Task: estimate the DFT-PBEsol result for Cr2Ni3 (I4/mmm) (lattice parameters set to Cr2Rh3 values).
Answer: average nearest-neighbour interatomic distance 2.557 Å and mean bond length between the Ni site and its 12 nearest neighbours 2.626 Å

Q: What does r²SCAN-L give for BaZnBiSb (I4/mmm) (remark: doubtful: it includes the strain energy of another functional's geometry)?
A: The formation energy from the elements is -0.67 eV per atom.

Task: estimate the DFT-r2SCAN result for Ti4N3SO (Cm) (-0.8% biaxial strain in the (001) plane).
Answer: electronic DOS in a window of about ±0.2 eV centered on the Fermi energy 0.380 states/eV per atom, strain energy per atom 2.161 meV per atom and mean biaxial stress (tension positive) -3.409 GPa

Task: estimate the DFT-HSE06 result for NbMoCu3Al3 (Pmm2) (ε_[001] = -2.4%, uniaxial).
Answer: electronic DOS in a window of about ±0.2 eV centered on the Fermi energy 0.360 states/eV per atom

Task: estimate the DFT-HSE06 result for KCuGaF6 (C2).
Answer: largest atomic spin magnetic moment 0.837 μ_B and median optical transition energy E_med 18.68 eV

Task: estimate the DFT-r2SCAN result for D8m Mo5Si3 (at 2 GPa).
Answer: unit-cell edge length a 9.627 Å, c 4.881 Å, density 8.281 g/cm^3, average nearest-neighbour interatomic distance 2.501 Å, shortest Si–X distance (X in the first shell) 2.441 Å and d_max from Si to its first coordination shell 2.795 Å
When Mo5Si3 (D8m, I4/mcm) at ambient pressure is measured, the density is 8.2 g/cm³. When Mo5Si3 (W5Si3 type, I4/mcm) at ambient pressure is measured, a = 9.648, c = 4.913 Å.

Task: estimate the DFT-PBEsol result for MgCd3SSe3 (P3m1).
Answer: C13 38.22 GPa, C33 81.78 GPa, C44 13.04 GPa, νH 0.369, speed of sound (longitudinal, polycrystalline) 3.866 km s⁻¹ and polycrystalline transverse sound velocity 1.764 km s⁻¹

Task: estimate the SevenNet-0 (machine-learned potential) result for ZrPd6Bi (P4/mmm).
Answer: atomic volume 17.3 A^3/atom

Q: What does DFT (LDA) give for SrGeS2 (P4/mmm)?
A: The elastic Debye temperature θD is 347.6 K.

Q: What does WC give for FeGe2 (P4/mmm) (spins alternating (100) planes) (remark: doubtful: it includes the strain energy of another functional's geometry)?
A: The energy difference E − E(FM start) is 2.35 meV per Fe atom.

Task: estimate the HSE06+D3(BJ) result for C2H14F4O5SeZr (P-1).
Answer: formation energy from the elements -1.30 eV per atom

Q: What does PET-MAD-S 1.6 (machine-learned potential) give for TaMo6 (R-3m)?
A: The atomic volume is 16.0 A^3/atom.

Q: What does DFT-PBEsol give for Si2C3 (C2/m) (ε_[100] = +2%, uniaxial)?
A: The electron effective mass is 0.57 mₑ.

Task: estimate the PET-OMat-S (machine-learned potential) result for K2BrI (P4/mmm).
Answer: formation energy from the elements -1.72 eV per atom

Task: estimate the DFT-HSE06 result for Cs2CaSnO4 (P-1) (P-1 order).
Answer: formation energy from the elements -1.82 eV per atom

Q: What does PET-OMat-S (machine-learned potential) give for PtCu3Al6 (P3m1) (+2.4% (0001) biaxial strain)?
A: The strain energy per atom is 12.19 meV per atom and the mean biaxial stress (tension positive) is 5.145 GPa.

Q: What does DFT-PBEsol give for SrCaIrGaO6 (Cm) (ε_[001] = +1%, uniaxial)?
A: The largest atomic spin magnetic moment is 0.902 μ_B, the strain energy per atom is 0.681 meV per atom and the longitudinal stress in uniaxial tension (+) or compression (−) is 2.080 GPa.

Task: estimate the DFT-HSE06 result for KMoOsO6 (P312) (lattice parameters set to KCrOsO6 values).
Answer: computed energy gap 1.54 eV

Task: estimate the DFT-PBEsol result for delafossite InAgO2 (R-3m) (+1.12% shear strain between [1-100] and [11-20]).
Answer: strain energy per atom 0.282 meV per atom and shear stress τ 0.543 GPa

Task: estimate the PET-OMAD-S (machine-learned potential) result for CdHgZn2S4 (Fmm2).
Answer: atomic volume 21.9 A^3/atom

Task: estimate the DFT-r2SCAN result for CO2 (P21/c).
Answer: hole eff. mass (directional harmonic avg.) 3.528 mₑ

Task: estimate the PET-OMat-S (machine-learned potential) result for Ca2Ni3As (R-3m).
Answer: C44 25.20 GPa, νH 0.309, speed of sound (longitudinal, polycrystalline) 4.828 km s⁻¹, polycrystalline transverse sound velocity 2.537 km s⁻¹ and elastic Debye temperature θD 334.3 K

Q: What does DFT-PBEsol give for YCu2AlGa (I4mm) (at 10 GPa)?
A: The electronic DOS in a window of about ±0.2 eV centered on the Fermi energy is 0.499 states/eV per atom.

Q: What does DFT-r2SCAN give for BaCaTiSe4 (P21/m)?
A: The computed minimum direct energy gap is 2.017 eV.

Q: What does LDA (VWN) give for Pd4CuIn (F-43m) (on the lattice of Ni4CuIn)?
A: The electronic DOS in a window of about ±0.2 eV centered on the Fermi energy is 0.401 states/eV per atom.

Task: estimate the DFT-PBEsol result for SbAs3Te6 (P21/m) (+3.6% biaxial strain in the (001) plane).
Answer: atomic volume 30.1 A^3/atom

Task: estimate the DFT-r2SCAN result for Cs2FeF6 (P-3m1) (AFM, alternating (0001) planes).
Answer: magnetic moment 0.11 μ_B/atom

Q: What does Hartree-Fock+SOC give for TaP (I41md) (-1% uniaxial strain along [001])?
A: The strain energy per atom is 1.562 meV per atom and the longitudinal stress in uniaxial tension (+) or compression (−) is -3.056 GPa.

Task: estimate the MACE-MPA-0 (machine-learned potential) result for Ni2AgAl3 (P3m1).
Answer: atomic volume 14.2 A^3/atom

Task: estimate the DFT-HSE06 result for KNbO3 (P4mm) (+1.8% shear strain between [110] and [001]).
Answer: computed energy gap 3.34 eV

Task: estimate the SOGGA result for Tl2CoSnTe4 (I-42m).
Answer: electronic DOS in a window of about ±0.4 eV centered on the Fermi energy 0.431 states/eV per atom and largest atomic spin magnetic moment 2.085 μ_B

Q: What does MACE-MPA-0 (machine-learned potential) give for HfTiV2Si4 (Pmmm)?
A: The lowest zone-centre optic mode frequency (negative when imaginary) is 44.30 cm^-1.